Computed values

LDA predicts that perovskite SrHfO₃ with 2 Y substituting for Hf and 1 O vacancy per 8 formula units (minimum-energy configuration among those sampled, fully optimized, Pm symmetry, a ≤ b ≤ c in pseudocubic notation, monodomain, clamped-cell response at 0 K) (remark: the same calculation in r2SCAN+rVV10 missed its lab check) has an avg. static dielectric constant κ of 27.4, a static ε_r (E ∥ a) of 33.0, a static ε_r along b of 24.1 and a static k value in the c direction of 25.0.
LDA predicts that ZrO₂, tetragonal, S.G. P42/nmc (coherent with the (111) plane of the polar phase at 0% biaxial strain, in its own most stable orientation) (remark: the same calculation in r2SCAN+rVV10 missed its lab check) has a mean static relative permittivity at constant strain of 41.0, a static permittivity normal to the film at fixed strain, with its fourfold axis at about 55° to the film's normal of 40.9, a lowest eigenvalue of the clamped static dielectric tensor of 19.9, an intermediate principal value of the clamped static dielectric tensor of 49.7 and an ε_max^S (static, largest principal value) of 53.5.
LDA predicts that rutile-phase TiO₂ containing 1 Bi in place of Ti and 1 F in place of O per 8 formula units (energetically preferred among the configurations studied, no residual stress, space group No. 8 (Cm), a ≤ b (ideal rutile host axes), monodomain at 0 K with strain held fixed) (remark: the same calculation in r2SCAN+rVV10 missed its lab check; undoped rutile TiO2 comes out much too soft) has an avg. static dielectric constant κ of 52.3, a static ε_r (E ∥ a) of 45.7, a static ε_r along b of 45.7 and a static k value in the c direction of 65.4.
LDA gives La,Si-codoped t-ZrO₂ (P42/nmc) with 12.5% La and 6.25% Si on the cation sublattice and 3.12% of O sites vacant for charge compensation (0 GPa, Zr₂₆La₄Si₂O₆₂ quasirandom supercell, single configuration) (remark: the same calculation in r2SCAN+rVV10 missed its lab check; the tetragonal cell is distorted, and is tetragonal only on average) a mean static relative permittivity at constant strain of 26.4, a lowest eigenvalue of the clamped static dielectric tensor of 24.6, an intermediate principal value of the clamped static dielectric tensor of 25.4 and an ε_max^S (static, largest principal value) of 29.2.
GGA-PBEsol predicts that LaScO₃ perovskite ((111) epilayer, in-plane strain +2%, space group P21/c, pseudocubic a ≤ b ≤ c, monodomain, strain clamped, T = 0 K) (remark: not checked against measurements) has an avg. static dielectric constant κ of 34.0, a static out-of-plane permittivity of 33.4, a static ε_r (E ∥ a) of 32.9, a static ε_r along b of 32.9 and a static k value in the c direction of 36.1.
r²SCAN predicts that P42/nmc-phase HfO₂ whose cation sites are 12.5% La and whose O sites are 3.12% vacant, the vacancies compensating the dopant (Hf₂₈La₄O₆₂ SQS supercell, one configuration, matched to the polar phase's (111) plane at 0% biaxial strain, own lowest-energy orientation) (remark: the same calculation in r2SCAN+rVV10 missed its lab check; the tetragonal cell is distorted, and is tetragonal only on average; nearer to cubic than to tetragonal) has a mean static relative permittivity at constant strain of 32.6, a static permittivity normal to the film at fixed strain, with its fourfold axis at about 55° to the film's normal of 28.2, a lowest eigenvalue of the clamped static dielectric tensor of 24.6, an intermediate principal value of the clamped static dielectric tensor of 26.3 and an ε_max^S (static, largest principal value) of 47.0.
LDA predicts that monoclinic (P21/c) Hf0.5Zr0.5O2 with Ti on 6.25% of the cation sites (clamped to the polar phase's (001) plane at +3% biaxial strain, in its own lowest orientation, one quasi-random Hf15Zr15Ti2O64 cell) (remark: not checked against measurements) has a mean static relative permittivity at constant strain of 19.7, a low-frequency clamped dielectric constant normal to the film, long and twofold axes in-plane of 22.4, an average high-frequency dielectric constant ε_∞ of 5.25, a lowest eigenvalue of the clamped static dielectric tensor of 16.4, an intermediate principal value of the clamped static dielectric tensor of 20.4 and an ε_max^S (static, largest principal value) of 22.4.
r²SCAN predicts that ZrO₂ with the monoclinic P21/c structure, Co acceptors on 9.38% of the cation sublattice, O-site vacancies (4.69%) providing charge compensation (0 GPa, Zr₂₉Co₃O₆₁ quasirandom supercell, single configuration) has a mean static relative permittivity at constant strain of 19.1, a lowest eigenvalue of the clamped static dielectric tensor of 16.7, an intermediate principal value of the clamped static dielectric tensor of 20.0 and an ε_max^S (static, largest principal value) of 20.7.